DFT results

amorphous SiO2 with 4.1 OH per nm², Si(NCO)4 adsorbed, 1.45 nm² cell | HSE06-D3(BJ)//r2SCAN+rVV10 (remark: not checked against measurements; one patch of a glass that a learned potential made; the reference surface relaxed to a lower form; the slab has a lower form) | molecular adsorption energy (negative if bound): -1.20 eV